Crystal, System, Method, Result
surface obtained by adding 2.2 O atoms per nm² to bare Al(110), "recoil ejection of O from the surface, outermost O atom with 3 O-Al bonds to the surface, 9.691 eV recoil along the outward surface normal, 0.90 nm² cell, 0 K, single trajectory", r²SCAN molecular dynamics, site-projected magnetic moment of the O (atomic spheres) at 56.26 fs 1.30 μ_B; site-projected magnetic moment of the O (atomic spheres) at 69.23 fs 1.32 μ_B
"initially bare Ru(10-10), then modified (added O: 17.4 per nm²)", "recoil ejection of O from the surface, kick along the outward normal to the O atom, which has 2 O-Ru bonds to the surface and is outermost, 0.92 nm² cell at 0 K, one trajectory after a recoil of 6.749 eV", r²SCAN molecular dynamics, site-projected magnetic moment of the O (atomic spheres) at 6.14 fs 0.21 μ_B; site-projected magnetic moment of the O (atomic spheres) at 13.39 fs 0.86 μ_B; site-projected magnetic moment of the O (atomic spheres) at 22.59 fs 1.06 μ_B; site-projected magnetic moment of the O (atomic spheres) at 34.46 fs 1.27 μ_B; site-projected magnetic moment of the O (atomic spheres) at 49.48 fs 1.39 μ_B; site-projected magnetic moment of the O (atomic spheres) at 72.99 fs 1.47 μ_B